Computed values

F<sub>6</sub>TiU (space group Immm, no. 71) | r2SCAN+U | net spin moment: 0.50 μ_B/atom
ZrRuAl2 (space group P4/mmm) | DFT-r2SCAN | ρλ product along the least favorable axis: 11.7 ×10⁻¹⁶ Ω m²
Ca<sub>7</sub>O<sub>2</sub>Sn<sub>3</sub> (space group Cmmm, no. 65), 119Sn Mössbauer parameters | DFT-r2SCAN | average Mössbauer isomer shift (IS) referenced to CaSnO<sub>3</sub> or SnO<sub>2</sub>: 1.84 mm/s
Si<sub>3</sub>Y<sub>3</sub>Zn (space group Imm2, no. 44) | DFT-r2SCAN | g(E<sub>F</sub>): 0.43 per eV per atom
CaPt<sub>9</sub>Y<sub>2</sub> (space group R-3m, no. 166) | DFT-r2SCAN | optical absorption per unit volume of a small spherical particle in water between 400 and 700 nm: 15 μm²/μm³ | optical absorption per unit volume of a small spherical particle in water between 700 and 1350 nm: 4.6 μm²/μm³
Br<sub>3</sub>ClCuRb<sub>2</sub> (space group Immm, no. 71) | DFT-HSE06 | calculated bandgap energy: 0.00 eV
ErF4Tl (space group Cmcm) | DFT-r2SCAN (remark: 4f levels left out) | ΔE<sub>hull</sub>: 84 meV atom⁻¹ | mass density: 6.31 g cm⁻³ | formation energy with SOC: -3.557 eV atom⁻¹
Fe<sub>10</sub>Ge<sub>10</sub>Tm<sub>9</sub> (space group Immm, no. 71) | DFT-r2SCAN | g(E<sub>F</sub>): 0.48 per eV per atom
Rb<sub>2</sub>NaCmBr<sub>6</sub> (space group Fm-3m, no. 225) | r2SCAN+rVV10 | m<sub>e</sub>* (DOS): 16 m_0 | conduction-band effective DOS at 300 K: 1.7e+21 per cm³ | E(next same-spin CB) − E(lowest CB): 0.13 eV | ΔE from CBM to opposite-spin CBM: 0.86 eV | effective mass of a hole (m*<sub>h</sub>): 2.6 m_0 | m<sub>dh</sub>*: 4.7 m_0
Ba<sub>4</sub>Bi<sub>3</sub>O<sub>11</sub> (space group Amm2, no. 38) | DFT-r2SCAN | E<sub>f</sub>: -1.93 eV atom⁻¹
Y5Mg4Al4 (space group I4/m) | DFT-r2SCAN | bulk modulus B: 56 GPa
BaCaSnCl6 (space group P-31c) | r2SCAN+rVV10 | volume: 32.0 Å³ per atom
Ba<sub>2</sub>GaS<sub>5</sub>Sb (space group Pnma, no. 62) | r2SCAN+rVV10 | m<sub>e</sub>* (DOS): 1.5 m_0 | conduction-band effective DOS at 300 K: 4.6e+19 per cm³ | energy separation to the next conduction band: 0.00 eV | effective mass of a hole (m*<sub>h</sub>): 1.7 m_0 | m<sub>dh</sub>*: 6.8 m_0 | N<sub>v</sub> at 300 K: 4.4e+20 per cm³
Ti3Ga5 (space group Pmmm) | DFT-r2SCAN | G: 76.2 GPa | Young modulus: 188 GPa | Poisson's ratio: 0.23 | mass density: 6.61 g cm⁻³ | K: 118 GPa | universal anisotropy index (5G_V/G<sub>R</sub> + K<sub>V</sub>/K<sub>R</sub> − 6): 0.12
HgIn2ICl (space group C2/m) | r2SCAN+rVV10 | 5d orbital population per Hg atom (occupied states): 10 | centroid of the occupied Hg 5d PDOS (E<sub>VBM</sub> = 0): -6.49 eV | 5s orbital population per In atom (occupied states): 1.8 | centroid of the occupied In 5s PDOS (E<sub>VBM</sub> = 0): -3.57 eV | 5p orbital population per In atom (occupied states): 1.2 | 5p orbital population per I atom (occupied states): 5.2
Au<sub>2</sub>GeMg (space group P2<sub>1</sub>/m, no. 11) | DFT-r2SCAN | average Bader charge of Mg: 1.64 e | average Bader charge of Au: -0.95 e | average Bader charge of Ge: 0.26 e
AlGaNiRu (space group Pmmm, no. 47) | DFT-r2SCAN | 4p orbital population per Ga atom (occupied states): 2.2 | Ga 4p-band center vs. E<sub>F</sub> (occupied states): -4.70 eV | 3p orbital population per Al atom (occupied states): 2.1 | Al 3p-band center vs. E<sub>F</sub> (occupied states): -4.75 eV
Er7Ni2Te2 (space group Imm2) | DFT-r2SCAN | L*: 71 | CIELAB a*: 3 | b*: 1 | CIELAB chroma C*: 3
KNaTiO3 (space group C2/c) | r2SCAN shifted to the HSE06 gap | refractive index extrapolated to infinite wavelength: 1.78 | optical dielectric constant: 3.18 | index of refraction at 589 nm: 1.81 | Δn (long-wavelength limit): 0.113 | optical anisotropy Δn (589 nm): 0.121 | V-number: 35
C15H16N2O4S (space group P-1) | r2SCAN+rVV10 | average Bader charge of C: 0.38 e | average Bader charge of H: 0.10 e | average Bader charge of O: -1.18 e | average Bader charge of N: -1.25 e | average Bader charge of S: -0.03 e
Sb<sub>4</sub>TeY<sub>5</sub> (space group Immm, no. 71) | r2SCAN+rVV10 | avg. Bader vol. (Y): 16.9 Å^3 | avg. Bader vol. (Sb): 42.2 Å^3 | avg. Bader vol. (Te): 41.3 Å^3
Pd<sub>3</sub>S<sub>4</sub> (space group Fd-3m, no. 227) | DFT-r2SCAN | electric field gradient V<sub>zz</sub> at S: 0.72 ×10²¹ V/m² | η<sub>Q</sub>(S): 0.00 | magnitude of C<sub>Q</sub>(S): 1.20 MHz | highest NQR transition frequency for S: 0.600 MHz
NiO<sub>4</sub>Pr<sub>2</sub> (space group Cmce, no. 64) | r2SCAN+U | E<sub>f</sub>: -2.94 eV atom⁻¹
AsSbSnZn (space group R3m, no. 160) | r2SCAN+rVV10 shifted to the HSE06 gap | refractive index extrapolated to infinite wavelength: 3.77 | optical dielectric constant: 14.2 | index of refraction at 589 nm: 4.14 | Δn (long-wavelength limit): 0.115 | optical anisotropy Δn (589 nm): 1.036 | threshold energy for direct absorption of 1 per micrometer: 0.74 eV